Simulation summary

Al2B3N5 (space group R3m), at 10 GPa | GW (G0W0 from PBEsol) | calculated band gap: 3.93 eV
stannite Cu2HgSiTe4 (space group I-42m), +1% biaxial strain in the (110) plane | DFT-HSE06 | calculated band gap: 0.75 eV
MoSi2-type AlAu2, +1% biaxial (001) strain at constant perpendicular cell length | DFT-HSE06 | calculated band gap: 0.00 eV; vs experiment: unstrained AlAu2 (phase not stated): band gap 0 eV (metallic, no gap)
GaCo2Ge (space group Fm-3m), biaxial ε∥ = +4.5%, (001) plane | HSEsol | calculated band gap: 0.00 eV
In3Al3P2Sb4 (space group P3m1) | N12 | calculated band gap: 0.00 eV
RbCdP (space group P4/nmm) | DFT-HSE06 | calculated band gap: 1.08 eV
AlZn3Pd4 (space group I4/mmm) | DFT (LDA) | calculated band gap: 0.00 eV
Ca2Sr3BaO6 (space group C2/m) | vdW-DF-cx | calculated band gap: 2.55 eV
Ga4Pt2ZrHf (space group Amm2), at 8 GPa | DFT (LDA) | calculated band gap: 0.00 eV
La2AuO2 (space group I4/mmm), on the lattice of Y2AuO2 | DFT-HSE06 | calculated band gap: 0.00 eV
Cd7S4Te2Se (space group Imm2) | DFT-HSE06 | calculated band gap: 1.36 eV
BiHfAl (space group P4/nmm) | DFT-HSE06 | calculated band gap: 0.00 eV
YC2 (space group Fmmm) | vdW-DF2 | calculated band gap: 0.00 eV; vs experiment: YC2 (CaC2 type (C11a), body-centred tetragonal, I4/mmm): band gap 0 eV (a metal, no gap)
PbZnCu2Te4 (space group I-42m), fixed Cu2ZnGeTe4 cell | DFT-HSE06 | calculated band gap: 0.00 eV
Sn2TeSe2S4 (space group C2) | MS0 | calculated band gap: 0.86 eV
AlCr3 (space group Fm-3m) | OFR2 (remark: doubtful) | calculated band gap: 0.00 eV